DFT results

B2 IrAl, under an applied pressure of 8 GPa
functional: AM05
remark: doubtful
electronic density of states near the Fermi level (within about 0.2 eV): 0.210 states/eV per atom

PbGaSiH (P3m1)
functional: r2SCAN
remark: doubtful: it relaxed to a cell whose proportions differ from the given one's by over 8%
electronic density of states near the Fermi level (within about 0.2 eV): 0.240 states/eV per atom
average v_F: 5.546 10⁵ m/s